With r2SCAN, we obtain for marcasite-type osmium diphosphide (+2% uniaxial strain along [100], other dimensions held) an E(ε) − E(0) of 8.056 meV atom⁻¹ and a tension-positive uniaxial stress of 8.613 GPa.
Calculations on HfWCTi [R3m, No. 160] with MACE-MPA-0 (machine-learned potential) yield a formation energy from the elements of -0.28 eV atom⁻¹.
Calculations on Ca4Co4Si3 [C2/c] with PBE yield a largest atomic spin magnetic moment of 0.000 μ_B.
Calculations on rhombohedral tetraaluminium tricarbide [R3̄m, No. 166] (-1.5% biaxial strain in the (0001) plane) with WC yield an E(ε) − E(0) of 7.342 meV atom⁻¹ and a ⟨σ_∥⟩ (tension positive) of -6.971 GPa.
With PET-OMAD-S+D3(BJ) (machine-learned potential), we obtain for YScAl2N4 [R-3m] an arithmetic mean of the Voigt and Reuss shear moduli of 141.9 GPa, a VRH Young's modulus of 349.5 GPa, a single-crystal elastic constant C11 of 424.9 GPa, a single-crystal elastic constant C12 of 141.6 GPa, a single-crystal elastic constant C13 of 84.10 GPa and a single-crystal elastic constant C33 of 479.5 GPa.
Calculations on CuHP₂O₆ [R32, No. 155] with PBEsol (remark: doubtful) yield an average DOS within approximately ±0.2 eV of the Fermi level of 0.082 states/eV per atom.
Calculations on SnGeO2 [P4/nmm] (+3% biaxial strain in the (001) plane) with rev-vdW-DF2 yield an E(ε) − E(0) of 15.35 meV atom⁻¹ and a ⟨σ_∥⟩ (tension positive) of 5.030 GPa.
With revPBE, we obtain for GePbCSn [P3m1, No. 156] an average DOS within approximately ±0.2 eV of the Fermi level of 0.317 states/eV per atom.